First-principles data

Q: What does HSE03 give for BaSrCa2N8 (P2)?
A: The calculated bandgap energy is 0.00 eV.

Task: estimate the HSE06 result for Sc3CoAu2 (P4/mmm) (on the lattice of Sc3CoPd2).
Answer: calculated bandgap energy 0.00 eV

Q: What does HISS give for Au2InPd2Sb (P-4m2)?
A: The calculated bandgap energy is 0.00 eV.

Q: What does TM give for MgCu3B (Amm2)?
A: The calculated bandgap energy is 0.00 eV.

Task: estimate the DSH result for C6Br4O6Ru2 (C2/m).
Answer: calculated bandgap energy 5.31 eV

Task: estimate the B3LYP result for CaTlAlS4 (Cmcm).
Answer: calculated bandgap energy 2.04 eV

Q: What does optB88-vdW give for Ga2PSb (P3m1) (-1% uniaxial strain along [1-100])?
A: The calculated bandgap energy is 0.00 eV.

Q: What does HSE06 give for Fe6GaGe (P4/mmm) (remark: doubtful: it relaxed to a cell whose proportions differ from the given one's by over 8%)?
A: The calculated bandgap energy is 0.00 eV.

Task: estimate the r2SCAN result for Mn2STe (Pmn2_1) (at 1.5 GPa).
Answer: calculated bandgap energy 0.32 eV

Task: estimate the HSE12+SOC result for Zn5S2Se2Te (R3m) (-1.5% biaxial strain in the (10-10) plane).
Answer: calculated bandgap energy 1.30 eV

Task: estimate the LDA result for CaMg5Se6 (C2/m) (+0.5% biaxial strain in the (100) plane).
Answer: calculated bandgap energy 1.95 eV

Task: estimate the TASK result for CrCdInF6 (P312).
Answer: calculated bandgap energy 2.77 eV

Q: What does HSE06 give for Nb2PtPd (I4/mmm) (on the lattice of Nb2PtNi)?
A: The calculated bandgap energy is 0.00 eV.

Q: What does r2SCAN give for Li3N (Pm-3m) (+3% uniaxial strain along [001])?
A: The calculated bandgap energy is 1.10 eV.
Experimentally, unstrained Li3N (P6/mmm) has a band gap of 2.2 eV (300 K).

Q: What does PBEsol give for ScZnAlO4 (R3m) (+1.2% uniaxial strain along [0001])?
A: The calculated bandgap energy is 3.13 eV.

Task: estimate the TPSS result for Sc2SiTe (R-3m).
Answer: calculated bandgap energy 0.00 eV